Li4NiPdAs4 (C2/m), -1% biaxial strain in the (001) plane by DFT (PBEsol) -> unit-cell parameter a 12.46 Å, b 5.311 Å, unit-cell parameter c 5.074 Å, density ρ 4.875 g/cm³, ⟨dNN⟩ 2.505 Å, shortest Ni–X distance (X in the first shell) 2.364 Å
CSi₃ (P3m1, No. 156) by LAK -> density of states within about 0.2 eV of the Fermi energy 0.173 states/eV per atom, average electron speed at the Fermi level 5.051 10⁵ m/s
SiMo₄Ge₇ (Pm, No. 6), (001) biaxial strain, ε∥ = +4.5%, ε⊥ = 0 by PET-OMAD-S (machine-learned potential) -> E(ε) − E(0) 69.14 meV atom⁻¹, direction-averaged in-plane stress σip (positive for tension) 14.61 GPa
hafnium titanate (I4₁/amd, No. 141) by HSE06 hybrid DFT -> computed energy gap 5.26 eV [experiment: HfTiO4 (orthorhombic, Pbcn): optical gap = 3.42 eV (film, as deposited, indirect allowed transition, XPS Hf:Ti 0.48:0.52, optical absorption)]
WReO₆ (P4/mmm, No. 123) by DFT (PBEsol) -> unit-cell parameter a 3.787 Å, unit-cell parameter c 7.577 Å, density ρ 7.122 g/cm³, ⟨dNN⟩ 1.886 Å, shortest W–X distance (X in the first shell) 1.893 Å, longest W–neighbour distance in the first coordination sphere 1.915 Å
Sr2ZrTiO6 (I4/m) by r2SCAN meta-GGA (remark: doubtful) -> reciprocal of the direction-averaged inverse hole effective mass 1.868 m₀
WGeSi (Cm), -1% biaxial strain in the (001) plane by PET-OMat-S (machine-learned potential) -> E(ε) − E(0) 3.677 meV atom⁻¹, direction-averaged in-plane stress σip (positive for tension) -4.163 GPa
Sc₃InN₄ (Cmmm, No. 65) by GW (G0W0 from PBE) -> computed energy gap 1.67 eV